Computed values

Sc2S3 (Fddd), temperature: 300 by Boltzmann equation in PET-MAD, on a structure that the potential relaxed and DFT didn't -> share of the lattice thermal conductivity that is tunnelling between modes at 300 K by the Boltzmann equation in a learned potential 7.04 %, share of the heat-carrying phonons' scattering that is by four-phonon collisions at 300 K by the Boltzmann equation in a learned potential 3.5 %, free path beyond which half of the heat is carried at 300 K by the Boltzmann equation in a learned potential 46.5 nm, lattice thermal conductivity along a at 300 K by the Boltzmann equation in a learned potential 4.93 W/(m K), lattice thermal conductivity along b at 300 K by the Boltzmann equation in a learned potential 5.86 W/(m K), lattice thermal conductivity along c at 300 K by the Boltzmann equation in a learned potential 5.74 W/(m K)
Ra3Mo2O9 (R-3c) by DFT (r2SCAN) -> net magnetic moment 0.0 μB per atom
Mg2MnWO6 (R3) by r²SCAN+U -> largest atomic moment 4.10 μB, magnetisation 0.00 T, lead of parallel spins over the best other order -3 meV per magnetic atom
AgCl2 (P-1) by r²SCAN+rVV10 -> shear modulus 8 GPa, Young's modulus 21 GPa
Zr3AlO (Cmcm) by r²SCAN, for the best-conducting or the mean polarisation (remark: above a zero of ε1 at 1.47 eV that is too damped to count) -> energy of the lowest plasmon for the best-conducting or the mean polarisation 16.24 eV
B2 OsSi, (211)-oriented surface by DFT (r2SCAN) -> surface energy 2.2 J/m²
La4Zn2O (I4/mmm) by r²SCAN, from the optical spectrum -> plasma energy of the free electrons 2.43 eV
Ca2NiWO6 (P2_1/c) by r²SCAN+U, with HSE06's ε∞ -> static dielectric constant 18